Computed values

At the DD-PBE0 on HSE06 geometries level, interstitial N in zinc-blende GaAs (F-43m) (charge 0, spin 1/2, about C2v symmetry, nucleus: As with 4 Ga at 2.43 to 2.46 Å, 3.67 Å from the atom with the most spin, mean of 4 alike) shows a quadrupole coupling eQVzz/h of ⁷⁵As of 14.0 MHz and a net spin on the atom (in its Voronoi cell) of 0.023 electrons.
At the ωB97M-V//PBE0-D3(BJ) level, gaseous Ir(EtCp)(CO)2 shows a ground-state spin multiplicity of 1.
According to HSE06-D3(BJ)//r²SCAN+rVV10, HfCl4 adsorbed on a full inhibitor layer of tris(dimethylamino)(methyl)silane (bound by SiMe(NMe2)3 + H* → SiC5H15N2* + C2H7N; 1.4 per nm²), less one molecule per cell, on amorphous SiO2 surface with an OH density of 4.1 nm⁻² (1.45 nm² cell) (remark: not checked against measurements; one patch of a glass that a learned potential made; the slab has a lower form) has a molecular adsorption energy (negative if bound) of -1.54 eV.
At the DLPNO-CCSD(T)/CBS//B3LYP-D4 plus ωB97M-V/SMD solvation with no outer waters and a literature proton hydration energy level, the formation of [Hf(SO3)(OH)2(H2O)3] from [Hf(OH)4(H2O)2], HSO3⁻ and H⁺ in aqueous solution with release of H2O (ligand, in any protonation state: sulfite) (remark: not checked against measurements, and ωB97M-V/SMD's mean absolute error on binding constants is 8.1 log units) shows a log10 of the equilibrium constant at 25 °C of 11.4.
According to r²SCAN + transition-state theory with a kT/h prefactor, a Si dangling bond (backed by two Si and one Ge, a centre of the Pb family) near the interface of SiO2/Si0.75Ge0.25(001) interface with the Si0.75Ge0.25 strained to Si (0.9 Å into the Si0.75Ge0.25 from interface 1, total charge -1, reaction: Si-H + H in a bond of the channel → bare Si + H2) (remark: one path at one site in one model; the bonds that change differ from those named; the products have a lower arrangement; the same calculation in HSE06 missed its lab check) has a log10 of the zero-point-corrected reverse rate per second (at 125 °C) of 4.7 and a log10 of the zero-point-corrected reverse rate per second (at 400 °C) of 8.3.
At the transition-state theory on optB88-vdW//r²SCAN+rVV10 level, the reaction CF3COOH → O2CCF3* + H* on amorphous HfO2 surface with an OH density of 6.7 nm⁻² (1.19 nm² cell, gas at 10 Pa) (remark: r2SCAN+rVV10 missed its lab check on sticking probabilities; no saddle was found; one patch of a glass that a learned potential made; other bonds change too; the product can fall back, so it assumes a further step that takes 1 s) shows a log10 of the net rate per site in s⁻¹, ignoring competing reactions (150 °C) of 4.3, a log10 of the net rate per site in s⁻¹, ignoring competing reactions (250 °C) of 1.6, a log10 of the net rate per site in s⁻¹, ignoring competing reactions (350 °C) of -0.9 and a log10 of the net rate per site in s⁻¹, ignoring competing reactions (450 °C) of -2.7.
At the one-shot HSE06 on r²SCAN+rVV10 orbitals and geometries level, an unsupported 6-cation-layer slab model of the (11-20) surface of α-Al2O3 (corundum, R-3c) (indexed on a 4.8 × 4.8 × 13.0 Å cell, with 4 HF taken up on each face per 36 Å² cell) (remark: not checked against measurements) shows a surface energy (mean of both faces, relative to the crystal and free HF at 0 K) of -1.13 J/m², an energy relative to the bulk α (corundum, R-3c) phase and free HF at 0 K of -208.4 meV per cation and an energy change from the bare film (per HF taken up, negative if favorable) of -1.805 eV.
At the scalar-relativistic r²SCAN level, an isolated neutral Rb–Cs atom pair (lowest electronic state found, spin-unrestricted) shows a net number of unpaired spins (0.35 Å apart) of 2, a net number of unpaired spins (0.4 Å apart) of 2, a net number of unpaired spins (0.45 Å apart) of 0.00, a net number of unpaired spins (0.5 Å apart) of 2, a net number of unpaired spins (0.7 Å apart) of 0.00 and a net number of unpaired spins (0.8 Å apart) of 0.00.
At the DFT (r2SCAN) level, polar orthorhombic (Pca21) HfO2 with Ca on 6.25% of the cation sites and compensating vacancies on 3.12% of the O sites ((001) film at -2% biaxial strain, one quasi-random Hf30Ca2O62 cell, single domain, axis 1 the long one and 3 along the polarization as counted from fluorite) (remark: not checked against measurements) shows an elastic constant C44 of 92 GPa, an elastic constant C55 of 88 GPa and an elastic constant C66 of 127 GPa.
At the ωB97X-D3(BJ) level, gaseous SnH(OMe)3⁻ (doublet, anion of: hydridotrimethoxotin) shows a Hirshfeld charge on the Sn atom of 0.38 e, a Hirshfeld charge on the lone H on the central Sn of -0.13 e, a least positive Hirshfeld charge on one methoxo ligand of -0.43 e, a most positive Hirshfeld charge on one methoxo ligand of -0.38 e, a Hirshfeld spin population on the Sn atom of 0.56 and a Hirshfeld spin population on the lone H on the central Sn of 0.05.
According to ωB97M-V/SMD//B3LYP-D4 with 12 explicit outer waters, aqueous [Ru(C6H15NO3)(H2O)3]³⁺ (octahedral, doublet, ligand bound by 2 alcohol OH and 1 amine N, protonated at alcohol O and coordinated alcohol O ×2; ligand, in any protonation state: triethanolamine) has a total intrinsic atomic orbital charge on the outer waters of 0.72 e.
According to DFT (r2SCAN), a Ga atom (bonded to 5 O; 3.67 Å from the defect) at an O vacancy holding one H (charge -1; as H on metal; the missing O was bonded to 3 In and 1 Zn; nearest metals In at 2.1 Å, Zn at 2.3 Å, In at 2.5 Å, In at 2.8 Å and Ga at 3.0 Å) in amorphous InGaZnO4 (remark: such values missed their lab check; a learned potential made the glass; it may ionize in a larger cell; metals trap two of the electrons, and in HSE06 such forms are almost never as stable as charge +1; includes a lasting rearrangement of the glass) has a quadrupole coupling C_Q of ⁷¹Ga of -24.4 MHz and a field-gradient asymmetry η of 0.69.
According to scalar-relativistic LDA, an isolated neutral N–Re atom pair (lowest electronic state found, head-on collision, by centre-of-mass energy) (remark: not checked against measurements) has a distance of closest approach (at 300 eV) of 0.659 Å, a distance of closest approach (at 1000 eV) of 0.4604 Å and a distance of closest approach (at 3000 eV) of 0.3109 Å.
According to RPBE, the (213) twin boundary in β-Sn (remark: not checked against measurements; a lower structure may exist; may depend on the cell's size) has a work of separation of 0.39 J/m².
According to r²SCAN+rVV10, surface-hydroxylated hexagonal La2O3(0001) with a rearranged, OH-bearing structure, after adsorption of 0.8 × 10¹⁴ HCl molecules/cm² (1.20 nm² cell) (remark: from a provisional projection) has a mean ICOHP of the intact back bonds to La before the modification (surface O bonded to 1 H of the added atoms) of -4.83 eV and a mean ICOHP of the intact back bonds to La after the modification (surface O bonded to 1 H of the added atoms) of -2.94 eV.
According to transition-state theory on rev-vdW-DF2//r²SCAN+rVV10, the reaction Si-H* + HfCp2Cl2 → Si-Hf(C5H5)Cl2* + CpH (HfCp2Cl2 = dichlorobis(cyclopentadienyl)hafnium) on Si(100) (2×1) reconstructed surface with every dimer atom capped by one H (1.18 nm² cell, gas at 10 Pa) (remark: this method missed its lab check on sticking probabilities; with estimated vibrations) has a log10 of the net rate per site in s⁻¹, ignoring competing reactions (150 °C) of -19.6, a log10 of the net rate per site in s⁻¹, ignoring competing reactions (250 °C) of -16.2, a log10 of the net rate per site in s⁻¹, ignoring competing reactions (350 °C) of -13.8 and a log10 of the net rate per site in s⁻¹, ignoring competing reactions (450 °C) of -12.1.
At the scalar-relativistic LDA level, an isolated neutral Mo–Hf atom pair (lowest electronic state found, head-on collision, by centre-of-mass energy) (remark: not checked against measurements) shows a distance of closest approach (at 300 eV) of 0.926 Å, a distance of closest approach (at 1000 eV) of 0.701 Å and a distance of closest approach (at 3000 eV) of 0.519 Å.
At the PBEsol on rescaled r²SCAN geometries level, the H-O pair, with H interstitial and O substituting off-center for Ir, in Ir (#225) (108-site supercell) (remark: not checked against measurements; may include binding to the vacancy beside O; only an order of magnitude, with no vibrational entropy) shows a log10 of the equilibrium pairing constant (the pairs' concentration over the product of the lone atoms', all per host atom, in dilute solution at 100 °C) of 12.7 and a log10 of the equilibrium pairing constant (the pairs' concentration over the product of the lone atoms', all per host atom, in dilute solution at 400 °C) of 7.3.
At the RPBE//rev-vdW-DF2 level, MoOCl4(ads) → MoCl4(ads) + O(ads) on Mo(110) at a Cl precoverage of 8.0 nm⁻² (1.12 nm² cell) (remark: the layer rearranges into a higher form than its reference, and a lower one may exist; it binds differently on the clean surface) shows an energy of the transition state less that on the clean surface, both relative to the gas of 4.64 eV.
At the hybrid DFT (HSE06) level, an interstitial Ti atom in HfZrO4 (#65) (remark: a lower state may be missing; a charge may not be stable; the carriers may be the host's own; this method missed its lab check) shows a lowest stable charge of -2 e.
At the DFT (r2SCAN) level, Zr at the Ga position in monoclinic Ga2O3 (charge +1, on the Ga site with 6 O at 1.94 to 2.07 Å) shows a Bader charge of O (mean over 3 atoms 2.0 Å from the defect's centre) of -1.30 e, a Bader charge of O (one atom 2.1 Å from the defect's centre) of -1.34 e, a Bader charge of O (mean over 2 atoms 2.2 Å from the defect's centre) of -1.33 e, a Bader charge of Ga (mean over 2 atoms 3.1 Å from the defect's centre) of 2.00 e, a Bader charge of Ga (mean over 2 atoms 3.2 Å from the defect's centre) of 2.00 e and a Bader charge of O (one atom 3.2 Å from the defect's centre) of -1.30 e.
According to harmonic transition-state theory on optB88-vdW//rev-vdW-DF2, the fragmentation of adsorbed W(CO)5 into W(CO)4 and CO adspecies on Si-terminated t-WSi2(112) (remark: the same calculation in rev-vdW-DF2 missed its lab check on barriers) has a log10 of the forward rate constant in s⁻¹ (200 °C) of 6.1, a log10 of the forward rate constant in s⁻¹ (300 °C) of 7.4, a log10 of the forward rate constant in s⁻¹ (400 °C) of 8.3 and a log10 of the backward rate constant in s⁻¹ (300 °C, per site at unit coverages) of 5.3.
According to DFT (r2SCAN), P_Sc at the Σ5 (310)[001] STGB in L1₂ Al3Sc (substituting for Sc 1.6 Å from the boundary plane, one solute atom per 1.06 nm²) (remark: not checked against measurements; the solute relaxes over 1 Å off that site) has a segregation energy from a substitutional site in bulk Al3Sc (negative if bound) of -1.07 eV.
According to ωB97X-D3(BJ), gaseous SiF2(NH3) (name: amminedifluorosilicon) has a Si-F distance (center to ligand) of 1.646 Å, a Si-N distance of 2.095 Å, a F-Si-F angle of 99 degrees and a F-Si-N angle of 87 degrees.